At the r2SCAN+D3(BJ) level, As2S3 (#62) (at the lattice parameters of Sb2S3) shows a calculated electronic band gap of 0.84 eV. When unstrained As2S3 (phase not stated) is measured, the band gap is 2.44 eV.

According to GGA-PBEsol, Cu2Pt3 (#166) (under 4 GPa) has a volume per atom of 13.5 Å3/atom.

According to r2SCAN+D3(BJ), MoSi8TiW2 (#47) has a calculated electronic band gap of 0.00 eV.

According to GGA-PBEsol, Ir10TaV (#12) (remark: doubtful: it relaxed to a cell whose proportions differ from the given one's by over 8%) has a volume per atom of 14.1 Å3/atom.